First-principles data

monoclinic zirconium(IV) oxide, N_O-N_O pair, charge -1, spin 1/2, on the O site with 4 Zr at a mean 2.21 Å and the O site with 4 Zr at a mean 2.21 Å, about Ci symmetry, nucleus: Zr with 6 O at 2.05 to 2.30 Å and 1 N at 2.18 Å, 2.18 Å from the atom with the most spin, mean of 2 alike; PBEsol on HSE06 geometries (remark: this charge is never the stable one; the isotropic part lacks core polarization); axial ⁹¹Zr hyperfine coupling b (A∥ = a + 2b): -2.64 MHz